Task: estimate the HSE06 result for an O vacancy with added NH near the interface of amorphous Al2O3 on amorphous InGaZnO4 (6.4 Å into the amorphous InGaZnO4 from interface 1) (remark: one site in one model).
Answer: total spin moment in charge state 0 0.00 μ_B

Task: estimate the HSE06 result for C occupying one Si site near the interface between (1-100)-oriented 4H-SiC and its SiO<sub>2</sub> overlayer (1.1 Å into the 4H-SiC from interface 1, at a site bonded to 3 C + 1 O) (remark: one site in one model; its rebonding leaves an atom further out short of a bond).
Answer: total spin moment in charge state +2 0.00 μ_B, shortest bond distance from the C atom, to a neighboring C, charge state +2 1.481 Å and IAO charge on the carbon atom (q = +2) 0.18 e

Q: What does HSE06 give for a normal Si-Si bond with added hydrogen near the Si(001)/SiO<sub>2</sub> interface in model 3 (d<sub>int</sub> = 1.6 Å (in Si, from interface #1)) (remark: one site in one model; the passivant doesn't stay bonded at the defect; the defect moves or rebonds away from this site)?
A: The total spin moment in charge state -1 is 0.00 μ_B, the shortest interatomic distance from the H atom to a bonded neighbour, Si, charge state -1 is 1.457 Å and the IAO charge on the hydrogen atom (q = -1) is -0.21 e.

Q: What does HSE06 give for Re substitutional at the Mo site of freestanding single-layer 2H-MoSe<sub>2</sub> (remark: such sites, shapes and spins missed their lab check)?
A: The net spin magnetic moment (q = +1) is 0.0 μ_B, the separation between the Re atom and its closest neighbour, Se, for q = +1 is 2.49 Å, the Bader (QTAIM) charge of the Re atom, q = +1 is 0.67 e, the net spin magnetic moment (q = 0) is 1 μ_B, the separation between the Re atom and its closest neighbour, Se, for q = 0 is 2.46 Å and the Bader (QTAIM) charge of the Re atom, q = 0 is 0.71 e.

Task: estimate the HSE06 result for an O vacancy with added H and F near the a-SiO<sub>2</sub>/a-InGaZnO<sub>4</sub> interface (model 2) (0.4 Å into the a-SiO<sub>2</sub> from interface 1) (remark: one site in one model; its depth differs with its charge).
Answer: total spin moment in charge state +2 0.00 μ_B

Q: What does HSE06 give for oxygen interstitial near the heterointerface of an amorphous Al<sub>2</sub>O<sub>3</sub> film on amorphous InGaZn<sub>4</sub>O<sub>7</sub> (z = 2.3 Å into a-Al<sub>2</sub>O<sub>3</sub> (z = 0 at interface 2), nearest bonded atoms 3 Al at q = 0 and 3 Al at q = -2) (remark: one site in one model; the defect moves or rebonds away from this site)?
A: The total spin moment in charge state 0 is 0.00 μ_B, the shortest interatomic distance from the O atom to a bonded neighbour, Al, charge state 0 is 1.757 Å and the IAO charge on the oxygen atom (q = 0) is -0.89 e.

Task: estimate the HSE06 result for an O vacancy near the interface of amorphous HfO2 on amorphous In3GaZn2O8 (0.5 Å into the amorphous In3GaZn2O8 from interface 1, at a site bonded to 1 Ga + 1 Hf + 1 Zn) (remark: one site in one model).
Answer: total spin moment in charge state +1 1 μ_B, minimum Ga-Zn distance across the vacancy (q = +1) 2.92 Å and largest local magnetic moment by Hirshfeld analysis, on Ga, charge state +1 0.31 μ_B

Task: estimate the r²SCAN+rVV10 result for single Ta atom on freestanding pristine monolayer 1H-WS<sub>2</sub> (at its most stable site) (remark: a lower state that displaces an atom of the sheet isn't counted).
Answer: net spin moment 1 μ_B

Task: estimate the HSE06 result for an O vacancy with added S near the interface of amorphous HfO2 on amorphous InGa3Zn2O8 (0.7 Å into the amorphous InGa3Zn2O8 from interface 1) (remark: one site in one model).
Answer: total spin moment in charge state +1 1 μ_B, shortest interatomic distance from the S atom to a bonded neighbour, Zn, charge state +1 2.241 Å, IAO charge on the sulfur atom (q = +1) -0.33 e and largest local magnetic moment by Hirshfeld analysis, on S, charge state +1 0.58 μ_B

Q: What does HSE06 give for in-layer W_int in 2H-WS<sub>2</sub> (free-standing monolayer, ε<sub>xx</sub> = ε<sub>yy</sub> = +4%) (remark: such sites, shapes and spins missed their lab check)?
A: The net spin magnetic moment (q = +1) is 1 μ_B and the net spin magnetic moment (q = 0) is 0.0 μ_B.

Task: estimate the HSE06 result for O vacancy in the vicinity of the a-InGaZn<sub>4</sub>O<sub>7</sub>/a-HfO<sub>2</sub> interface (a-InGaZn<sub>4</sub>O<sub>7</sub> side, 0.9 Å from interface 2, local coordination 1 Hf + 1 In + 2 Zn) (remark: one site in one model).
Answer: total spin moment in charge state +2 0.00 μ_B and smallest Zn-Zn interatomic distance across the vacant site (charge state +2) 3.25 Å

Task: estimate the HSE06 result for As substitutional at the S site of freestanding single-layer 2H-MoS<sub>2</sub> (remark: the spin is unsure; such sites, shapes and spins missed their lab check).
Answer: net spin magnetic moment (q = +1) 2 μ_B